At the vdW-DF level, a thin film exposing the (100) face of TiAu (thickness t ≈ 14 Å) shows a WF of 4.0 eV.
At the GGA-PBEsol level, CrPt3 in I4/mmm shows a unit cell dimension a of 3.845 Å and a c-axis lattice parameter of 7.773 Å.
According to HSE06, As incorporated on the Si sublattice (As_Si) in Zn2SiO4 phase II (1 of 6 replaced) (remark: doubtful: it includes the strain energy of another functional's geometry) has a substitutional energy of 6.8 eV.
According to optPBE-vdW, the neutral N interstitial (N_i) in In7Te in Fm-3m (Te-rich environment, 32 atoms per supercell) (remark: doubtful: it includes the strain energy of another functional's geometry) has a formation energy E_f of 1.9 eV.
At the r²SCAN50 level, Mg2Hg4Se3Te3 in P1 shows a computed maximum bandgap in the neighbourhood of the Fermi energy of 2.809 eV and a computed energy of the lowest unoccupied state relative to the highest occupied state of 2.809 eV.
According to EAM (force field), the (11-20) surface of Co2PdNi in P-6m2 (5.1 Å film) has a surface energy γ of 2.0 J m⁻².
At the HISS level, Mo4Cr3 in I4/mmm shows a D(E) averaged from about 0.2 eV below to about 0.2 eV above EF of 0.439 states/eV per atom.
According to HSE06, Ag2Pt2AlGa in Pm has a D(E) averaged from about 0.4 eV below to about 0.4 eV above EF of 0.200 states/eV per atom.
According to MACE-MPA-0 (machine-learned potential), the (001) surface of MnPt6Ni5 in P2/m (12.9 Å film) has a surface energy γ of 1.7 J m⁻².
According to rVV10, Br incorporated on the Te sublattice (Br_Te) (site 2 of 4) in InGa7Te4S4 in P3m1 (1 of 12 replaced) has a substitutional energy of -0.3 eV.
According to r²SCAN, a neutral H vacancy in H4MnO2Br2 in C2/m (36-atom cell, from the pure elements) (remark: not the ground state; doubtful: it includes the strain energy of another functional's geometry) has a formation energy E_f of 1.6 eV.
According to BLYP, a neutral Zr vacancy defect (Vac_Zr) in ZrTi2Al5 in C2/m (32-atom supercell) has a D(E) averaged from about 0.4 eV below to about 0.4 eV above EF of 0.557 states/eV per atom.
At the rVV10 level, Sn incorporated on the In sublattice (Sn_In) in AgInS2 in R3m (25% Sn-doped) shows a computed energy of the lowest unoccupied state relative to the highest occupied state of 0.000 eV.
At the rev-vdW-DF2 level, a neutral Pd vacancy defect (Vac_Pd) (site 1 of 2) in Pd6InSb in P-6m2 (relative to the pure elements, supercell of 24 atoms) (remark: doubtful: it includes the strain energy of another functional's geometry) shows a formation energy E_f of 0.8 eV.
According to r²SCAN, Cd incorporated on the Sb sublattice (Cd_Sb) in enargite-type Cu3SbS4 (1 of 4 replaced) has a unit cell dimension a of 7.529 Å, a unit-cell parameter b of 6.524 Å, a c-axis lattice parameter of 6.278 Å, an average bond length at the dopant site (4 nearest neighbors) of 2.507 Å and a ΔV/V (per-atom volumes) of -0.407 %.
At the HSEsol level, the (100) surface of PtNi3 in I4/mmm (7.2 Å film) (remark: doubtful: the cells may be in different spin or electronic states, so their differences needn't come from the stated change) shows a total magnetic moment per atom of 0.8 μB/atom.